Calculated properties

We ran DFT-LDA on monoclinic titanium ruthenium oxide TiRuO4 [P2_1/c] (biaxially strained by +1% in the (010) plane) and found that its calculated band gap is 0.00 eV.